First-principles data

MACE-MPA-0 (machine-learned potential) predicts that tribarium tungstate (Ba3WO6) [Fm-3m] (at 5 GPa) has an average volume per atom of 17.3 Å3/atom. GGA-PBEsol gives In2Al10AsP7Sb4 [Cm] an average volume per atom of 24.2 Å3/atom. r2SCAN+rVV10 gives GeBrF3 [Cmc2_1] (at 3 GPa) an average electron effective mass of 0.50 m_0. GGA-PBEsol gives La4Ni3PtO10 [P-1] a theoretical band gap of 0.00 eV. GGA-PBEsol predicts that HfTiN [P4/nmm] (on the lattice of HfCrN) (remark: doubtful) has a K_0 of 290 GPa. SevenNet-0+D3(BJ) (machine-learned potential) predicts that Bi8Te3 [R-3m] has an average volume per atom of 34.0 Å3/atom. AM05 gives Sc2CuC2 [C2/m] (remark: doubtful: it includes the strain energy of another functional's geometry) an E_form of -0.15 eV per atom. vdW-DF-cx gives ScOs2 [Fd-3m] an E_form of -0.30 eV per atom. vdW-DF predicts that Ti3Co2Ni [C2/c] (-2.25% uniaxial strain along [001], other dimensions held) has an average DOS within approximately ±0.4 eV of the Fermi level of 0.727 states/eV per atom. BLYP gives ZrTaCSn [P-3m1] an average DOS within approximately ±0.4 eV of the Fermi level of 0.406 states/eV per atom. GGA-PBEsol gives Ca3NiMnO6 [R-3c] (-2.4% biaxial strain in the (11-20) plane) (remark: not the ground state) an average volume per atom of 10.9 Å3/atom. HSE06 gives ordered Cd0.125Mg0.875S0.75Se0.25 [P3m1] an average volume per atom of 23.9 Å3/atom.